First-principles data

Calculations on a V_N carrying 2 extra F atoms near the Al2O3/Al0.25Ga0.75N(0001) heterointerface (in the Al0.25Ga0.75N, 1.5 Å away from interface 1 with Al2O3, gallium face (0001)) with DFT (r2SCAN) (remark: one site in one model; the defect moves or rebonds away from this site; not checked against measurements) yield a binding energy (positive if bound) relative to 2 separate atoms of interstitial F 5.1 Å into the Al0.25Ga0.75N (Fermi level at the CBM of Al0.25Ga0.75N) of 4.73 eV.
With PBEsol ΔSCF on r2SCAN geometries, we obtain for the B–Mg complex (B_Al–Mg_Al) in wurtzite AlN (charge -1, atom: B with 4 N at 1.59 to 1.73 Å, part of the defect) (remark: such values missed their lab check, which had only other elements) a B 1s core-level binding energy shift relative to substitutional B on the Al site in charge state 0 of -0.60 eV.
With hybrid DFT (HSE06), we obtain for the Hf–Zr complex (Hf_Al–Zr_Al) in α-Al2O3 (R-3c) (charge +1, spin 1/2, about C3 symmetry, nucleus: Hf with 6 O at 2.00 to 2.13 Å, part of the defect, 2.75 Å from the atom with the most spin) (remark: hardly checked against measurements for such a metal; the orbital term is left out, and may be large; the isotropic part lacks core polarization) a hafnium-177 hyperfine interaction tensor eigenvalue closest to zero of -0.03 MHz, a ¹⁷⁷Hf A-tensor eigenvalue of intermediate magnitude of -0.03 MHz and a largest-magnitude principal value of the ¹⁷⁷Hf hyperfine tensor of 12.7 MHz.
With binary-encounter-Bethe (BEB) theory on G0W0 levels//ωB97X-D3(BJ), we obtain for gaseous GaCl3(PMe3) (name: trichloro(trimethylphosphine)gallium) (remark: not checked against measurements) a 100 eV total electron ionisation (EI) cross-section of 24.7 Å², a 200 eV total electron ionisation (EI) cross-section of 19.4 Å², a 500 eV total electron ionisation (EI) cross-section of 11.4 Å² and a 1000 eV total electron ionisation (EI) cross-section of 6.98 Å².
Calculations on C on O's site next to Sn on Hf's site in monoclinic HfO2 (P21/c) (on the O site with 3 Hf neighbours at a mean 2.08 Å, net spin 2 μB at charge 0 and 1 μB at charge -1, in a metastable form at charge -1) with HISS + one-dimensional multiphonon theory with HSE06 coupling (remark: one charge is never the lowest (negative U); the spin is unsure; such values missed their lab check badly, and real capture can be far faster) yield an electron trapping cross-section at 300 K, direct multiphonon mechanism, trap charge 0 before capture of 3.5e-22 cm².
Calculations on a Hf atom (in C7H14HfN3; bonded to 3 N and 5 C, and to O of the surface) of the adsorbed product of the step O-Hf(C5H5)(NMe2)2* + N2H4 → O-Hf(C5H5)(NMe2)(NHNH2)* + HNMe2 (earlier: HfCp(NMe2)3 binds at O-H and loses NMe2 as HNMe2) on α-cristobalite SiO2(101) with 4.9 single silanols per nm² (coverage 0.61 per nm²) with r2SCAN+rVV10 (remark: the product may have lower forms) yield a shortest Hf-N bond distance of 2.07 Å, a maximum Hf–N bond length of 2.31 Å, a shortest Hf-C bond distance of 2.49 Å, a maximum Hf–C bond length of 2.53 Å, a bond length between adsorbate Hf and surface O of 1.97 Å and a z coordinate relative to the highest non-hydrogen atom of the slab without adsorbate of 1.5 Å.
Calculations on an O atom (bonded to C, and to Si of the surface) of intact adsorbed HCOOH on bare β-Si3N4(0001) (coverage 0.67 per nm²) with PBEsol ΔSCF on r2SCAN+rVV10 geometries (remark: its lab check passed, but had no case like this; the surface is metastable, as it has a lower form; at best metastable, as a reacted form is lower) yield a BE(O 1s) relative to E_vac of the surface prior to adsorption (single-line experimental calibration) of 537.57 eV.
Calculations on an ordered alloy with Bi on 1 of 16 Ge sites in Ge (Fd-3m) (neutral Ge15Bi cell of symmetry F-43m, in tension along [111], other stresses relaxed) with HSE06 on r2SCAN geometries (remark: not checked against measurements; a rough estimate, from a coarse k-mesh; the structure may change to another form before the highest stress; earlier instabilities weren't tested) yield a tensile σ_ideal (estimated at r2SCAN ε_peak) of 11.8 GPa.
Calculations on an O atom (bonded to 4 In at 2.15 to 2.29 Å) in amorphous phase of In-Ga-Zn-O with 10:1:1 cation stoichiometry (undefected host, quenched structure no. 5) with DFT (r2SCAN) (remark: such values missed their lab check; a learned potential made the glass) yield a ¹⁷O quadrupole coupling constant (C_Q) of -2.62 MHz and an asymmetry ηQ of the quadrupole coupling tensor of 0.65.
Calculations on the Ca–Mn complex (Ca_Ga–Mn_Ga) in alpha-GaN (energetically preferred configuration in each charge state) with hybrid DFT (HSE06) (remark: not checked against measurements) yield a change in defect formation energy at -1.5% volumetric strain under hydrostatic deformation, charge state +1, Fermi level at the VBM of 171 meV, a change in defect formation energy at +1.5% volumetric strain under hydrostatic deformation, charge state +1, Fermi level at the VBM of -170 meV, a formation energy at -2% (001) biaxial strain relative to the unstrained crystal, charge state +1, Fermi level at the valence band maximum of 431 meV, a formation energy at +2% (001) biaxial strain relative to the unstrained crystal, charge state +1, Fermi level at the valence band maximum of -357 meV, a change in defect formation energy at -1% strain under uniaxial stress along [100] for charge state +1, most favorable orientation, Fermi level at the VBM of 100 meV and a change in defect formation energy at +1% strain under uniaxial stress along [100] for charge state +1, most favorable orientation, Fermi level at the VBM of -52 meV.
With r2SCAN ΔSCF, we obtain for the N–Ti complex (N_O–Ti_Mg) in rock-salt MgO (charge +1, atom: N with 1 Ti at 1.82 Å and 5 Mg at 2.15 to 2.23 Å, part of the defect) (remark: such values missed their lab check) a N 1s core-level binding energy shift relative to substitutional N on the O site in charge state -1 of 2.71 eV, a N 1s initial-state CLS vs. N_O (q = -1) of 3.08 eV and a final-state contribution to the N 1s core-level shift relative to N on the O site in charge state -1 of -0.37 eV.
Calculations on the removal of one surface atom as GeF4(g) on fluorinated (110) face of rutile-phase GeO2 with, per square nanometer, 5.6 terminal and 5.6 bridging fluorine atoms and an additional 7.5 adsorbed HF (cell area 1.07 nm²) with rev-vdW-DF2//r2SCAN+rVV10 (remark: not checked against measurements; a rebuilt layer, which a real surface needn't reach; an upper bound; sensitive to the slab's thickness) yield a minimum removal energy over the sites sampled, any ligands coming from the surface of 0.46 eV.